{"formula": "orthorhombic Ti4Fe2As3", "sg": "Amm2", "xc": "LDA", "remark": "doubtful: it includes the strain energy of another functional's geometry", "enthalpy of formation [eV per atom]": -0.79}
{"formula": "scheelite-type SrMoO4", "sg": "I41/a", "xc": "r²SCAN", "enthalpy of formation [eV per atom]": -2.81, "lab value": "formation enthalpy = -369.8 kcal/mol (298 K)"}
{"formula": "orthorhombic CsVSe3", "sg": "C2221", "xc": "LDA", "remark": "doubtful: it includes the strain energy of another functional's geometry", "enthalpy of formation [eV per atom]": -0.88}
{"formula": "monoclinic Ga4Se3S2", "sg": "C2/m", "xc": "PBEsol", "enthalpy of formation [eV per atom]": -0.51}
{"formula": "MnFeNi5Ga", "sg": "Amm2", "xc": "rev-vdW-DF2", "remark": "doubtful: it includes the strain energy of another functional's geometry", "enthalpy of formation [eV per atom]": -0.11}
{"formula": "rhombohedral NiAl6", "sg": "R-3", "xc": "HSE06", "remark": "doubtful: it includes the strain energy of another functional's geometry", "enthalpy of formation [eV per atom]": -0.13}
{"formula": "hexagonal Nb2RuCo3", "sg": "P63/mmc", "xc": "PBEsol", "enthalpy of formation [eV per atom]": -0.20}
{"formula": "tetragonal WPt3Cu2", "sg": "P4/mmm", "xc": "r²SCAN-L", "remark": "doubtful: it includes the strain energy of another functional's geometry", "enthalpy of formation [eV per atom]": -0.19}